Computed values

Crystal, Case, Functional, Remark, Result
amorphous SiO2 with 4.1 OH per nm², "Mo(CO)6 adsorbed on a full inhibitor layer of butylphosphonic acid (bound by BuPO3H2 + OH* → PC4H10O3* + H2O; 3.4 per nm²), less one molecule per cell,, 1.45 nm² cell", transition-state theory on optB88-vdW//r2SCAN+rVV10, not checked against measurements; one patch of a glass that a learned potential made; the slab has a lower form; with estimated vibrations, activation energy for molecular desorption from the Arrhenius equation at 250 °C 1.14 eV; log10 of the rate constant for non-dissociative desorption in s⁻¹ at 150 °C 2.8; log10 of the rate constant for non-dissociative desorption in s⁻¹ at 250 °C 5.4; log10 of the rate constant for non-dissociative desorption in s⁻¹ at 350 °C 7.2
bare W(110), "tetrakis(ethylmethylamido)hafnium adsorbed on a full inhibitor layer of trimethoxy(propyl)silane (bound by Si(nPr)(OMe)3 → SiC5H13O2* + CH2O* + ½ H2; 2.0 per nm²), less one molecule per cell,, 1.48 nm² cell", transition-state theory on rev-vdW-DF2//r2SCAN+rVV10, not checked against measurements; the reference layer relaxed to a lower form; with estimated vibrations, activation energy for molecular desorption from the Arrhenius equation at 250 °C 1.06 eV; log10 of the rate constant for non-dissociative desorption in s⁻¹ at 150 °C 7.8; log10 of the rate constant for non-dissociative desorption in s⁻¹ at 250 °C 10.2; log10 of the rate constant for non-dissociative desorption in s⁻¹ at 350 °C 11.8
a-HfO2 (6.7 OH/nm²), "HfCl4 adsorbed on a full inhibitor layer of butylamine (bound by BuNH2 + OH* → C4H10N* + H2O; 4.2 per nm²), less one molecule per cell,, 1.19 nm² surface unit cell", transition-state theory on optB88-vdW//r2SCAN+rVV10, not checked against measurements; one patch of a glass that a learned potential made; with estimated vibrations, activation energy for molecular desorption from the Arrhenius equation at 250 °C 1.91 eV; log10 of the rate constant for non-dissociative desorption in s⁻¹ at 150 °C -5.6; log10 of the rate constant for non-dissociative desorption in s⁻¹ at 250 °C -1.2; log10 of the rate constant for non-dissociative desorption in s⁻¹ at 350 °C 1.7
clean ruthenium (0001) surface, "(benzene)(1,3-cyclohexadiene)ruthenium adsorbed on a full inhibitor layer of (dimethylamino)trimethylsilane (bound by SiMe3(NMe2) → SiC5H14N* + ½ H2; 1.9 per nm²), 1.57 nm² surface unit cell", transition-state theory on r2SCAN+rVV10, not checked against measurements; with estimated vibrations, activation energy for molecular desorption from the Arrhenius equation at 250 °C 0.52 eV; log10 of the pre-exponential factor for molecular desorption in s⁻¹ at 250 °C 17.9; log10 of the rate constant for non-dissociative desorption in s⁻¹ at 150 °C 11.7; log10 of the rate constant for non-dissociative desorption in s⁻¹ at 250 °C 12.9
a-Al2O3 (7.2 OH/nm²), "H2O adsorbed on a full inhibitor layer of bis(dimethylamino)dimethylsilane (bound by SiMe2(NMe2)2 + H* → SiC4H12N* + C2H7N; 1.8 per nm²), 1.11 nm² surface unit cell", transition-state theory on HSE06-D3(BJ)//r2SCAN+rVV10, r2SCAN+rVV10 missed its lab check on layers' densities and losses; one patch of a glass that a learned potential made; the slab has a lower form, activation energy for molecular desorption from the Arrhenius equation at 250 °C 0.62 eV; log10 of the rate constant for non-dissociative desorption in s⁻¹ at 150 °C 9.6; log10 of the rate constant for non-dissociative desorption in s⁻¹ at 250 °C 11.0; log10 of the rate constant for non-dissociative desorption in s⁻¹ at 350 °C 11.9; log10 of the rate constant for non-dissociative desorption in s⁻¹ at 450 °C 12.6
clean copper (111) surface, "MoO2Br2 adsorbed, 0.88 nm² surface unit cell", transition-state theory on r2SCAN+rVV10, -, activation energy for molecular desorption from the Arrhenius equation at 250 °C 1.61 eV; log10 of the pre-exponential factor for molecular desorption in s⁻¹ at 250 °C 17.2; log10 of the rate constant for non-dissociative desorption in s⁻¹ at 150 °C -2.0; log10 of the rate constant for non-dissociative desorption in s⁻¹ at 250 °C 1.7; log10 of the rate constant for non-dissociative desorption in s⁻¹ at 350 °C 4.2; log10 of the rate constant for non-dissociative desorption in s⁻¹ at 450 °C 5.9
amorphous Si3N4 with 4.3 NH2 and 4.3 NH per nm², "(benzene)(1,3-cyclohexadiene)ruthenium adsorbed, 1.16 nm² cell", transition-state theory on r2SCAN+rVV10, not checked against measurements; one patch of a glass that a learned potential made; the slab has a lower form, activation energy for molecular desorption from the Arrhenius equation at 250 °C 0.80 eV; log10 of the pre-exponential factor for molecular desorption in s⁻¹ at 250 °C 18.0; log10 of the rate constant for non-dissociative desorption in s⁻¹ at 150 °C 8.4; log10 of the rate constant for non-dissociative desorption in s⁻¹ at 250 °C 10.3; log10 of the rate constant for non-dissociative desorption in s⁻¹ at 350 °C 11.5; log10 of the rate constant for non-dissociative desorption in s⁻¹ at 450 °C 12.3
"OH/H-terminated Si(100)-(2×1) (one of each per dimer, all OH on the same side of the dimer row)", "butanethiol adsorbed, 1.18 nm² surface unit cell", transition-state theory on rev-vdW-DF2//r2SCAN+rVV10, not checked against measurements, activation energy for molecular desorption from the Arrhenius equation at 250 °C 0.54 eV; log10 of the rate constant for non-dissociative desorption in s⁻¹ at 150 °C 11.4; log10 of the rate constant for non-dissociative desorption in s⁻¹ at 250 °C 12.6
"amorphous MoO3 surface bearing 4.1 OH groups per square nanometer, a model of the native oxide on Mo metal", "tetrakis(dimethylamido)hafnium adsorbed on a full inhibitor layer of acetic acid (bound by AcOH + OH* → C2H3O2* + H2O; 4.1 per nm²), 1.46 nm² surface unit cell", transition-state theory on optB88-vdW//r2SCAN+rVV10, not checked against measurements; a structure isn't fully relaxed; includes a rearrangement of the surface; one patch of a glass that a learned potential made; the reference layer relaxed to a lower form; with estimated vibrations, activation energy for molecular desorption from the Arrhenius equation at 250 °C 1.38 eV; log10 of the rate constant for non-dissociative desorption in s⁻¹ at 150 °C 3.5; log10 of the rate constant for non-dissociative desorption in s⁻¹ at 250 °C 6.7; log10 of the rate constant for non-dissociative desorption in s⁻¹ at 350 °C 8.8
bare TiN(100), "1,2-ethanedithiol adsorbed, 1.16 nm² cell", transition-state theory on optB88-vdW//r2SCAN+rVV10, not checked against measurements; its electronic state is in doubt, activation energy for molecular desorption from the Arrhenius equation at 250 °C 1.10 eV; log10 of the rate constant for non-dissociative desorption in s⁻¹ at 150 °C 4.1; log10 of the rate constant for non-dissociative desorption in s⁻¹ at 250 °C 6.7; log10 of the rate constant for non-dissociative desorption in s⁻¹ at 350 °C 8.4; log10 of the rate constant for non-dissociative desorption in s⁻¹ at 450 °C 9.5
Cu2O(100) slab with 5.6 bridge-bonded OH per nm² (native Cu oxide model), "(2,4-dimethylpentadienyl)(ethylcyclopentadienyl)ruthenium adsorbed, 1.43 nm² surface unit cell", transition-state theory on r2SCAN+rVV10, not checked against measurements; crowded by its periodic images, activation energy for molecular desorption from the Arrhenius equation at 250 °C 1.08 eV; log10 of the pre-exponential factor for molecular desorption in s⁻¹ at 250 °C 17.8; log10 of the rate constant for non-dissociative desorption in s⁻¹ at 150 °C 5.0; log10 of the rate constant for non-dissociative desorption in s⁻¹ at 250 °C 7.5; log10 of the rate constant for non-dissociative desorption in s⁻¹ at 350 °C 9.1; log10 of the rate constant for non-dissociative desorption in s⁻¹ at 450 °C 10.3
clean molybdenum (110) surface, "acetone adsorbed, 1.12 nm² surface unit cell", transition-state theory on r2SCAN+rVV10, the adsorbed molecule has a nearly broken bond, activation energy for molecular desorption from the Arrhenius equation at 250 °C 2.11 eV; log10 of the pre-exponential factor for molecular desorption in s⁻¹ at 250 °C 18.7; log10 of the rate constant for non-dissociative desorption in s⁻¹ at 150 °C -6.5; log10 of the rate constant for non-dissociative desorption in s⁻¹ at 250 °C -1.7; log10 of the rate constant for non-dissociative desorption in s⁻¹ at 350 °C 1.6; log10 of the rate constant for non-dissociative desorption in s⁻¹ at 450 °C 3.9
hydroxylated monoclinic ZrO2 (-111) surface with a bridging OH density of 4.5 nm⁻², "MoO2Cl2 adsorbed on a full inhibitor layer of acetic acid (bound by AcOH + OH* → C2H3O2* + H2O; 4.5 per nm²), less one molecule per cell,, 1.33 nm² surface unit cell", transition-state theory on optB88-vdW//r2SCAN+rVV10, not checked against measurements; with estimated vibrations, activation energy for molecular desorption from the Arrhenius equation at 400 °C 1.87 eV; log10 of the rate constant for non-dissociative desorption in s⁻¹ at 250 °C 0.5; log10 of the rate constant for non-dissociative desorption in s⁻¹ at 400 °C 4.6; log10 of the rate constant for non-dissociative desorption in s⁻¹ at 550 °C 7.1
AlN(0001) surface terminated by NH2 on three quarters of the top Al and by NH3 on the remaining quarter, "tetrakis(tert-butoxo)hafnium adsorbed, 1.00 nm² surface unit cell", transition-state theory on optB88-vdW//r2SCAN+rVV10, not checked against measurements; crowded by its periodic images; the polar slab has an unscreened field, activation energy for molecular desorption from the Arrhenius equation at 250 °C 1.39 eV; log10 of the rate constant for non-dissociative desorption in s⁻¹ at 150 °C 2.7; log10 of the rate constant for non-dissociative desorption in s⁻¹ at 250 °C 5.9; log10 of the rate constant for non-dissociative desorption in s⁻¹ at 350 °C 8.1; log10 of the rate constant for non-dissociative desorption in s⁻¹ at 450 °C 9.6
"W native oxide, modeled as a-WO3 with 4.1 OH/nm²", "bis(cyclopentadienyl)ruthenium adsorbed, 1.46 nm² surface unit cell", transition-state theory on r2SCAN+rVV10, not checked against measurements; one patch of a glass that a learned potential made, activation energy for molecular desorption from the Arrhenius equation at 250 °C 0.87 eV; log10 of the pre-exponential factor for molecular desorption in s⁻¹ at 250 °C 16.9; log10 of the rate constant for non-dissociative desorption in s⁻¹ at 150 °C 6.4; log10 of the rate constant for non-dissociative desorption in s⁻¹ at 250 °C 8.5; log10 of the rate constant for non-dissociative desorption in s⁻¹ at 350 °C 9.8; log10 of the rate constant for non-dissociative desorption in s⁻¹ at 450 °C 10.7
clean (001) surface of C54-type TiSi2, "tricarbonyl(trimethylenemethane)ruthenium adsorbed on a full inhibitor layer of butanal (bound by butanal → C4H7O* + H*; 3.8 per nm²), 1.57 nm² surface unit cell", transition-state theory on r2SCAN+rVV10, "not checked against measurements; the inhibitors move aside, over an unknown barrier; the slab has a lower form; with estimated vibrations", activation energy for molecular desorption from the Arrhenius equation at 250 °C 0.54 eV; log10 of the pre-exponential factor for molecular desorption in s⁻¹ at 250 °C 17.6; log10 of the rate constant for non-dissociative desorption in s⁻¹ at 150 °C 11.1; log10 of the rate constant for non-dissociative desorption in s⁻¹ at 250 °C 12.3
a-TiO2 (4.1 OH/nm²), "tricarbonyl(trimethylenemethane)ruthenium adsorbed on a full inhibitor layer of aniline (bound by aniline + OH* → C6H6N* + H2O; 2.7 per nm²), 1.46 nm² surface unit cell", transition-state theory on rev-vdW-DF2//r2SCAN+rVV10, not checked against measurements; one patch of a glass that a learned potential made; with estimated vibrations, activation energy for molecular desorption from the Arrhenius equation at 250 °C 0.68 eV; log10 of the rate constant for non-dissociative desorption in s⁻¹ at 150 °C 9.4; log10 of the rate constant for non-dissociative desorption in s⁻¹ at 250 °C 11.0; log10 of the rate constant for non-dissociative desorption in s⁻¹ at 350 °C 12.0